Calculated properties

| Crystal | Case | Method | Remark | Reacting Si–N bond distance at the saddle point [Å] | Reacting Hf–O bond distance at the saddle point [Å] | Reacting Si–O bond distance at the saddle point [Å] | Reacting Hf–N bond distance at the saddle point [Å] |
|---|---|---|---|---|---|---|---|
| amorphous HfO2 with 6.7 OH per nm² | reaction O-[C5H10F3Si]* + Hf(NMe2)4 → O-Hf(NMe2)3* + [C5H10F3Si]NMe2 (Hf(NMe2)4 = tetrakis(dimethylamido)hafnium) at a full inhibitor layer of (dimethylamino)dimethyl(3,3,3-trifluoropropyl)silane (bound by SiMe2(C2H4CF3)(NMe2) + H* → SiC5H10F3* + C2H7N; 1.7 per nm²), less one molecule per cell,, 1.19 nm² cell | r2SCAN+rVV10 | an unconfirmed saddle; one patch of a glass that a learned potential made | 1.89 | 2.04 | 2.39 | 2.35 |